We ran GGA-PBE on BaO₆PbSn₂ (space group Amm2) (+1.6% biaxial strain in the (001) plane) and found that its d_max from Pb to its first coordination shell is 2.407 Å and its strain along the (001) plane normal is -0.990 %.
When PbZrO3 (space group Cmcm) (+2.4% uniaxial strain along [100]) is calculated with r²SCAN, the d_max from Pb to its first coordination shell is 2.727 Å and the mean ε_trans is -0.536 %.
We ran r²SCAN on lead tellurite (PbTeO₃) (space group P2₁/m) (-2% uniaxial strain along [010]) and found that its d_max from Pb to its first coordination shell is 2.738 Å and its mean ε_trans is 0.686 %.
When PbSi₅Sn₂ (space group Pm) (+1.2% biaxial strain in the (001) plane) is calculated with GGA-PBE, the d_max from Pb to its first coordination shell is 2.900 Å and the strain along the (001) plane normal is -0.556 %.
When lead sesquioxide (Pb₂O₃) (space group Cmcm) (-2% uniaxial strain along [100]) is calculated with GGA-PBEsol, the d_max from Pb to its first coordination shell is 2.868 Å and the mean ε_trans is 0.481 %.
We ran r²SCAN on O₉Pb₃TiZr₂ (space group Amm2) and found that its d_max from Pb to its first coordination shell is 2.795 Å.
We ran GGA-PBEsol on Pb2ZrTiO6 (space group Amm2) (+0.75% biaxial strain in the (001) plane) and found that its d_max from Pb to its first coordination shell is 3.002 Å and its strain along the (001) plane normal is -1.034 %.
We ran r²SCAN on orthorhombic CsPbBr3 (space group Pnma) (-1% uniaxial strain along [100]) and found that its d_max from Pb to its first coordination shell is 3.240 Å and its mean ε_trans is 0.327 %.
We ran GGA-PBE on ScPb2NbO6 (space group Amm2) (-1% biaxial strain in the (100) plane) and found that its d_max from Pb to its first coordination shell is 2.476 Å and its strain along the (100) plane normal is 0.687 %.
When BaO₆PbTi₂ (space group Amm2) is calculated with GGA-PBEsol, the d_max from Pb to its first coordination shell is 2.968 Å.
We ran GGA-PBEsol on Pb5Zr3Ti2O15 (space group Cm) (+1% uniaxial strain along [100]) and found that its d_max from Pb to its first coordination shell is 2.931 Å and its mean ε_trans is -0.434 %.
When Sr4Cd4Pb3Te3 (space group Cm) (-3% biaxial strain in the (001) plane) is calculated with GGA-PBE, the d_max from Pb to its first coordination shell is 3.165 Å and the strain along the (001) plane normal is 3.123 %.
When F₅IPb₃ (space group Cmc2₁) is calculated with GGA-PBEsol, the d_max from Pb to its first coordination shell is 2.876 Å.
We ran GGA-PBE on Ti2CdPb (space group Pmmm) and found that its d_max from Pb to its first coordination shell is 3.084 Å.
We ran GGA-PBEsol on Pb₈PdZn (space group C222) (+1.6% biaxial strain in the (010) plane) and found that its d_max from Pb to its first coordination shell is 3.027 Å and its strain along the (010) plane normal is -2.009 %.
We ran GGA-PBE on LaLiP₂Pb (space group Pmmm) (-1.5% biaxial strain in the (001) plane) and found that its d_max from Pb to its first coordination shell is 2.962 Å and its strain along the (001) plane normal is 0.800 %.
We ran GGA-PBEsol on BaPb2As2O8 (space group P1) and found that its d_max from Pb to its first coordination shell is 2.972 Å.
We ran GGA-PBEsol on O₆Pb₂SSe (space group Pm) (+2% biaxial strain in the (010) plane) and found that its d_max from Pb to its first coordination shell is 2.998 Å and its strain along the (010) plane normal is -1.223 %.
We ran GGA-PBEsol on PbSi₅ (space group C2/m) (+1% biaxial strain in the (010) plane) and found that its d_max from Pb to its first coordination shell is 2.664 Å and its strain along the (010) plane normal is -0.605 %.
When HgPbSSe (space group Pmm2) (at 1.5 GPa) is calculated with GGA-PBEsol, the d_max from Pb to its first coordination shell is 2.919 Å and the ΔV/V0 is -5.560 %.
We ran r²SCAN on orthorhombic lead chloride (+3% biaxial strain in the (001) plane) and found that its d_max from Pb to its first coordination shell is 3.214 Å and its strain along the (001) plane normal is -2.582 %.